RPBE run on bcc Mo Σ17 (1 -5 5)/(-7 -1 1) asymmetric grain boundary (61.9°) with interstitial O, number 13 of 60 candidate sites, most stable first, ranked by a machine-learned force field, solute areal density 0.71 nm⁻² (remark: not checked against measurements) finished: segregation energy relative to the most stable bulk Mo site (negative = bound) = -2.15 eV